Computed values

Task: estimate the rev-vdW-DF2//r2SCAN+rVV10 result for Y(EtCp)3 adsorbed on hydroxylated α-Al2O3(0001), with 15.3 bridging OH per nm² (coverage 0.73 per nm², intact) (remark: not checked against measurements).
Answer: E_slab+ads − E_slab − E_ads,free -0.95 eV

Q: What does RPBE//rev-vdW-DF2 give for MoBr4 adsorbed on Mo(110) already carrying 14.3 Zn adatoms per square nanometre (1.12 nm² cell) (remark: the same calculation in rev-vdW-DF2 missed its lab check on clean surfaces)?
A: The chemisorption or physisorption energy (negative if bound) is -0.77 eV.

Q: What does r2SCAN+rVV10//rev-vdW-DF2 give for IrH(PF3)4 adsorbed on Ir(111) (remark: the same calculation in rev-vdW-DF2 missed its lab check; some starts fell apart, so it may be short-lived)?
A: The chemisorption or physisorption energy (negative if bound) is -0.96 eV and the reaction energy to form it from solid iridium and gaseous HF, PH3 and H2 is -9.59 eV.

Task: estimate the RPBE//rev-vdW-DF2 result for CO on Co/Si-terminated CoSi(100) with 15.4 preadsorbed Si atoms per nm² (1.17 nm² cell) (remark: the same calculation in rev-vdW-DF2 missed its lab check on clean surfaces).
Answer: chemisorption or physisorption energy (negative if bound) -0.53 eV and coverage-induced change in adsorption energy from the clean surface (positive if weaker) 1.19 eV

Task: estimate the HSE06-D3//r2SCAN+rVV10 result for CO2 on bare, buckled-dimer Si0.5Ge0.5(100) with p(2×2) periodicity (coverage 0.82 per nm², intact) (remark: the same calculation in r2SCAN+rVV10 missed its lab check; one random arrangement of the alloy).
Answer: E_slab+ads − E_slab − E_ads,free -0.68 eV

Task: estimate the RPBE-D3//r2SCAN+rVV10 result for pyridine adsorbed on hydroxylated β-Ga2O3(010), with 5.8 terminal OH and 5.8 bridging OH per nm² (coverage 0.73 per nm², intact) (remark: not checked against measurements).
Answer: E_slab+ads − E_slab − E_ads,free -1.13 eV

Task: estimate the optB88-vdW//rev-vdW-DF2 result for SiCl3N(CH3)2 adsorbate on NiSi2(111), Si-terminated (remark: the same calculation in rev-vdW-DF2 missed its lab check).
Answer: chemisorption or physisorption energy (negative if bound) -0.75 eV and formation energy w.r.t. CH4(g), NH3(g), SiH4(g), HCl(g) and H2(g) -1.97 eV

Q: What does RPBE//rev-vdW-DF2 give for SiCl2I2/C49-TiSi2(021) (Si-terminated, a < c < b) (remark: the same calculation in rev-vdW-DF2 missed its lab check)?
A: The chemisorption or physisorption energy (negative if bound) is 0.37 eV and the E_form using HCl, SiH4, HI and H2 gases as references is -2.13 eV.

Q: What does rev-vdW-DF2 give for NEt3 adsorbed on TiN(111), with a full layer of O in the places of the next N (coverage 1.08 per nm², intact) (remark: not checked against measurements; an idealized termination; a bond of the surface opens)?
A: The E_slab+ads − E_slab − E_ads,free is -1.10 eV.

Task: estimate the RPBE-D3//r2SCAN+rVV10 result for GaMe3 adsorbed on amorphous SiO2 with 4.1 OH per nm² (coverage 0.69 per nm², intact) (remark: the same calculation in r2SCAN+rVV10 missed its lab check; one small patch, and a learned potential made the glass; the surface is metastable, as it has a lower form).
Answer: E_slab+ads − E_slab − E_ads,free -0.53 eV

Q: What does r2SCAN+rVV10 give for AlMeCl2 adsorbed on a free monolayer of MoS2 (coverage 0.72 per nm², intact) (remark: not checked against measurements; counts from the monomer, though the vapour can be largely dimers)?
A: The E_slab+ads − E_slab − E_ads,free is -0.64 eV.

Task: estimate the RPBE-D3//r2SCAN+rVV10 result for HCl on H-terminated 4H-SiC(000-1), all top-layer C dangling bonds capped by H (coverage 1.02 per nm², intact) (remark: not checked against measurements).
Answer: E_slab+ads − E_slab − E_ads,free -0.21 eV